| crystal | space group | system | functional | remark | substitution energy [eV] |
|---|---|---|---|---|---|
| C15 TaV2 | Fd-3m | In substituting for V, 1 in 16 | LDA | doubtful: it includes the strain energy of another functional's geometry | 0.6 |
| ordered Mg<sub>0.625</sub>Zn<sub>0.375</sub> | C2/m, no. 12 | Sn-on-Zn substitution (next to 8 Mg and 4 Zn), 1/12 substitution | MACE-MPA-0 (machine-learned potential) | - | 0.1 |
| Al<sub>4</sub>NP<sub>3</sub> | Cm, no. 8 | Sn-on-Al substitution (site 3 of 4), 1/16 substitution | PET-OMat-S (machine-learned potential) | - | 1.7 |
| NiCl<sub>2</sub> (nickelous chloride) | P6<sub>3</sub>mc, no. 186 | Se-on-Cl substitution (site 2 of 2), 1/16 substitution | rVV10 | - | 1.7 |
| ordered Hf<sub>0.75</sub>Ti<sub>0.25</sub>Te<sub>2</sub> | - | As-on-Te substitution (next to 3 Hf) in a sheet, 1/24 substitution | HSE06 | doubtful: it includes the strain energy of another functional's geometry | 0.7 |
| intermetallic CoPtNi<sub>2</sub>Al<sub>2</sub> | P4mm, no. 99 | Ru-on-Co substitution, 1/4 substitution | PBEsol | - | 0.2 |
| 4H-carborundum | - | Fe-on-Si substitution (site 2 of 2), 1/16 substitution | HSE06 | doubtful: it includes the strain energy of another functional's geometry | 4.4 |
| ZrTeS<sub>4</sub> | Pmn2<sub>1</sub>, no. 31 | P-on-S substitution (site 1 of 4), 1/16 substitution | PET-OMat-S+D3(BJ) (machine-learned potential) | - | 2.1 |